DFT results

crystal & symmetry & system & functional & remark & result \\
\hline
ordered Hg$_{0.5}$Zn$_{0.5}$O & R-3m & - & r2SCAN+D3(BJ) & doubtful & hole eff. mass (directional harmonic avg.) 1.258 m_e \\
CoI$_3$ & R-3 & ultrathin sheet, 1L nanosheet & PBEsol & - & hole eff. mass (directional harmonic avg.) 5.799 m_e \\
ordered Hf$_{0.25}$Zr$_{0.75}$Se$_3$ & Cm & - & r2SCAN+D3(BJ) & - & hole eff. mass (directional harmonic avg.) 0.561 m_e; ΔH$_{mix}$ relative to HfSe$_3$ (P21/m) and ZrSe$_3$ (P21/m) 0.030 meV per atom \\
ZrSHCl & R3m & ultrathin sheet, 1L nanosheet & rev-vdW-DF2 & - & hole eff. mass (directional harmonic avg.) 0.615 m_e \\
ZrSe2Cl2 & C2/m & - & rev-vdW-DF2 & doubtful & hole eff. mass (directional harmonic avg.) 0.974 m_e \\
InGaLu$_2$O$_6$ & C2/m & - & PBEsol & doubtful & hole eff. mass (directional harmonic avg.) 2.896 m_e \\
Pb2GeBr6 & P-31m & sheet, 2 layers & rVV10 & - & hole eff. mass (directional harmonic avg.) 2.638 m_e \\
AgCuCs4As2 & #12 & - & optB88-vdW & - & hole eff. mass (directional harmonic avg.) 1.083 m_e \\
Cd2Zn4STe4Se & Cm & - & PBEsol & - & hole eff. mass (directional harmonic avg.) 0.179 m_e; ΔH$_{mix}$ relative to Cd$_2$Zn$_4$STe$_5$ (Cm) and Cd$_2$Zn$_4$SSe$_5$ (Cm) 13.57 meV per atom \\
Rh$_4$BiP$_3$S$_4$ & R3 & - & SCAN+rVV10 & - & hole eff. mass (directional harmonic avg.) 0.518 m_e; median optical transition energy 3.414 eV \\
ordered WTe$_{1.25}$S$_{0.75}$ & Cm & - & vdW-DF-C09 & - & hole eff. mass (directional harmonic avg.) 1.517 m_e; ΔH$_{mix}$ relative to WS$_2$ (P63/mmc) and WTe$_2$ (P63/mmc) 34.13 meV per atom \\
LaTlInBiSe4 & P2/m & - & HSE06 & - & hole eff. mass (directional harmonic avg.) 0.301 m_e; ΔH$_{mix}$ relative to LaIn$_2$BiSe$_4$ (P2/m) and LaTl$_2$BiSe$_4$ (P2/m) 4.547 meV per atom \\
ordered CdSe$_{0.125}$Te$_{0.875}$ & Pmm2 & - & PBEsol & - & hole eff. mass (directional harmonic avg.) 0.132 m_e; median optical transition energy 4.037 eV \\
SrAgBiSe$_3$ & P2$_1$/m & - & HLE17 & doubtful & hole eff. mass (directional harmonic avg.) 1.472 m_e \\
Mg2Ge3O8 & C2/m & - & AK13 & doubtful & hole eff. mass (directional harmonic avg.) 3.241 m_e \\
Sr$_3$PbTe$_4$ & P4/mmm & - & LDA & doubtful & hole eff. mass (directional harmonic avg.) 0.396 m_e \\
CsHg$_2$GaSe$_4$ & I222 & - & MS0 & - & hole eff. mass (directional harmonic avg.) 1.704 m_e \\
Mg$_2$ZnHgSe$_4$ & Cm & - & HSE06 & - & hole eff. mass (directional harmonic avg.) 0.413 m_e; ΔH$_{mix}$ relative to MgHgSe$_2$ (Cm) and MgZnSe$_2$ (Cm) 5.663 meV per atom \\
Cs2MgZnTl2F8 & Amm2 & - & r2SCAN & - & hole eff. mass (directional harmonic avg.) 1.442 m_e; ΔH$_{mix}$ relative to CsMgTlF$_4$ (I4mm) and CsZnTlF$_4$ (I4mm) 0.796 meV per atom \\
Sr$_5$TaSb$_3$O$_{15}$ & P3m1 & - & PBEsol & - & hole eff. mass (directional harmonic avg.) 1.524 m_e \\
ordered Cs$_{0.2}$Rb$_{0.8}$Br & I4/mmm & - & r2SCAN+SOC & - & hole eff. mass (directional harmonic avg.) 1.440 m_e \\
Ba$_3$HfTiMnO$_9$ & P3m1 & - & rMS-RPBEl & doubtful & hole eff. mass (directional harmonic avg.) 1.223 m_e \\
Sc2SeSTe & #8 & - & r2SCAN+rVV10 & - & hole eff. mass (directional harmonic avg.) 0.507 m_e; ΔH$_{mix}$ relative to Sc$_2$Se$_2$Te (R3m) and Sc$_2$S$_2$Te (R3m) 6.914 meV per atom \\
Ba$_4$Au$_2$S$_4$BrCl & P2/m & - & LDA & doubtful: the cells may differ in a second way, such as a distortion that only some of them made, so their differences needn't come from the stated change & hole eff. mass (directional harmonic avg.) 1.040 m_e \\